With PET-OMAD-S (machine-learned potential), we obtain for the Nb-V-Ir compound NbV3Ir4 (I4/mmm) (remark: doubtful: the cell and its end members may not have kept one structure) an energy relative to the composition-weighted average of NbIr and VIr in their P4/mmm forms of 27.60 meV atom⁻¹.